[harmonic transition-state theory on optB88-vdW//rev-vdW-DF2] the reaction Al(MeCp)* → Al* + (MeCp)* on Al-terminated D023-ZrAl3(110) (remark: the same calculation in rev-vdW-DF2 missed its lab check on barriers; DFT didn't follow the whole path): log10(k_1/s⁻¹), forward step, T = 200 °C = 6.3, log10(k_1/s⁻¹), forward step, T = 300 °C = 7.4, log10(k_1/s⁻¹), forward step, T = 400 °C = 8.1, log10 of the backward rate constant in site⁻¹ s⁻¹ at 300 °C and unit coverages = 6.4, log10 γ at 300 °C, γ = reaction probability per gas-surface collision = 0.0
[ωB97M-V/SMD//B3LYP-D4] Si-Si cleavage by OH⁻(aq) in silicon modeled as the Si(OH)3-Si(OH)3 cluster, plus 3 explicit H2O, etchant conc. 1 M, proceeding associatively (remark: this method missed its lab check): G(reactant complex) − G(separated reactants) at 25 °C = -19.6 kJ/mol, activation free energy from the separated reactants to the first transition state (Si–O bond formation) at 25 °C = 18.0 kJ/mol, ΔG(INT1, adduct) at 25 °C relative to separated reactants = 1.1 kJ/mol, relative Gibbs energy of TS2 (Si-Si cleavage, 25 °C, separated reactants = 0) = 27.5 kJ/mol, G_rel of intermediate 2 after bond scission and attachment of a new group to the center (25 °C, reference: separated reactants) = -14.6 kJ/mol, TS3 Gibbs energy vs. free reactants (2 H transfers, 25 °C) = -2.3 kJ/mol
[rev-vdW-DF2] substitutional Ir at the Si site 2.6 Å below the Si-terminated (011) surface of MnP-type RhSi, axis convention b < a < c: Ir z-coordinate relative to the top atoms of the clean slab (positive towards vacuum) = -2.33 Å, displacement Δr of Ir from its nominal lattice site = 0.32 Å, nearest-neighbor Ir–Si distance = 2.40 Å, nearest-neighbor Ir–Rh distance = 2.60 Å, Ir Bader charge = -0.66 e, maximum host-atom displacement Δr_max = 0.54 Å
[HSE06-D3(BJ)//r²SCAN+rVV10] fivefold site of GaF3(01-12), reaction GaBr3* → Ga vacancy + GaBr3(g) at a top Ga atom (originally bonded to 5 F), 2.01 nm² slab cell (remark: not checked against measurements; a state may be metastable): E_des of the etch product = 2.14 eV
[G0W0@ωB97X-D3(BJ)//ωB97X-D3(BJ)] gaseous Zn(dmae), name: (2-dimethylaminoethoxo)zinc (remark: not checked against measurements): binding energy of occupied level 7 counted down from the HOMO, degenerate levels counted once = 12.9 eV, binding energy of occupied level 8 counted down from the HOMO, degenerate levels counted once = 13.1 eV, binding energy of occupied level 9 counted down from the HOMO, degenerate levels counted once = 13.4 eV, binding energy of occupied level 10 counted down from the HOMO, degenerate levels counted once = 14.0 eV, binding energy of occupied level 11 counted down from the HOMO, degenerate levels counted once = 14.5 eV, binding energy of occupied level 12 counted down from the HOMO, degenerate levels counted once = 14.7 eV
[PBEsol] a-InGaZnO4 (6.9 OH/nm²), band of the umbrella of CH3 bonded to C (mixed with the wag of CH2 bonded to C and N; 2 modes per cell) at the reacting site before the step O-H* + O-SiH2(NEt2)* → (O)2SiH2* + HNEt2 (earlier: SiH2(NEt2)2 binds at O-H and loses NEt2 as HNEt2), 1.2 nm² per periodic cell (remark: not checked against measurements; one small patch, and a learned potential made the glass): IR intensity per cell with the field normal to the surface = 1.3 km/mol
[PBEsol] wurtzite GaN (P63mc), B on N's site, charge -1, 1 unpaired electron (remark: from a small supercell, whose images affect the defect strongly): B self-force constant along the softest principal axis = 14.8 eV/Å², on-site IFC of B (intermediate axis) = 17.3 eV/Å², on-site spring constant k_max of boron in the direction of greatest stiffness = 18.8 eV/Å²
[r²SCAN on r²SCAN+rVV10 geometries] amorphous Si36O75H6 cell representing SiO2 with one OH per six silicon atoms, reaction Si-OH + CH3OH → Si-OCH3 + H2O of one molecule with one Si-OH bond, cleavage of one 1.61 Å bond chosen for a low-lying transition state, between an attacked Si bonded to 4 O and a leaving O bonded to 1 H and 1 Si with a bond angle of 121° (remark: barely checked against measurements; the glass is a bond-switching model; probably about 0.2 eV too low, to judge by coupled cluster on molecules; the highest of 2 saddles): activation barrier ΔE‡ referenced to the molecule's most stable precursor state at the bond = 1.20 eV
[r²SCAN+rVV10] Ge4SeS3 (P-1), interstitial Na, an ordered alloy (remark: the guest may have taken a host atom's site; this charge state isn't settled): Bader charge of the Na atom in charge state -1 = 0.84 e
[RPBE + harmonic transition-state theory on rescaled r²SCAN geometries and vibrations] trinickel aluminide (Ni3Al) (Pm-3m, #221), P_i migration, P displaces a lattice Ni atom and takes its site en route, P2 pressure of 1 bar, dilute-solution approximation, compound formation neglected (remark: not checked against measurements; run without spin, though r2SCAN would give the crystal moments): common logarithm of the permeability coefficient in atoms per metre per second at 400 °C = 8.6, common logarithm of the permeability coefficient in atoms per metre per second at 800 °C = 12.0
[rev-vdW-DF2] CH2CH2OH adsorbed on Mo(110) precovered with 3.6 PF3 per nm², 1.12 nm² cell: q_Bader(ads) = -0.39 e, adsorbate-induced work function change = -0.30 eV, harmonic ν_max of the adsorbate = 3501 cm⁻¹
[PBEsol with a finer k-mesh on r²SCAN+rVV10 geometries] ferroelectric Pca2_1 Hf0.5Zr0.5O2(001) film sandwiched between O-terminated RuO2(100) electrodes under short-circuit conditions, 8 cation planes thick, ordered alloy, rutile RuO2 strained to fit the film, abrupt single-domain model, polarization counted from cubic fluorite, with 1/2 N added for each outermost cation at its top interface, polarized away from the top interface (remark: the same calculation in HSE06 missed its lab check; sensitive to spin): Schottky barrier for electrons Φ_Bn (P away from the contact) = 2.93 eV, E_C − E_F at the interface that the polarisation points towards = 1.72 eV, Schottky barrier for holes Φ_Bp (P away from the contact) = 1.09 eV, p-type SBH (polarization into the interface) = 2.30 eV
[LAK on r²SCAN geometries] amorphous In-Zn oxide (In:Zn = 1:5), O atom (bonded to 4 Zn at 1.95 to 2.07 Å), defect-free, quenched sample 6 (remark: such values missed their lab check; a learned potential made the glass): C_Q(¹⁷O) = -4.17 MHz
[r2SCAN] copper (Cu) (Fm-3m, #225), periodically ordered alloy containing 1 Mo_Cu per 16 Cu lattice sites, neutral Cu15Mo cell with Im-3m symmetry, [110] tension, lateral contraction and shears free to relax (remark: run without spin, though a magnetic state lies lower at the highest stress): transverse strain along [001] at 8.1% tensile strain = -8.7 %, transverse strain along [001] at 8.8% tensile strain = -9.6 %, transverse strain along [001] at 10% tensile strain = -11.9 %
[r²SCAN+rVV10] hydroxylated monoclinic ZrO2(001), with 7.5 bridging OH per nm², after replacing 5.6 OH per nm² by F, 1.07 nm² cell (remark: from a provisional projection): initial-state average ICOHP of the back bonds to O left unbroken, for surface Zr that gains 1 added F neighbors = -4.35 eV, back-bond strength as mean ICOHP after modification, intact Zr–O bonds of surface Zr bonded to 1 added F = -4.37 eV
[HSE06 on r²SCAN+rVV10 geometries] Pca2₁ Hf0.5Zr0.5O2 with La on 6.25% and Ta on 6.25% of the cation sites, (001) film, +2% biaxial strain, one Hf14Zr14La2Ta2O64 SQS (remark: not checked against measurements): theoretical band gap E_g (counting any defect levels) = 5.29 eV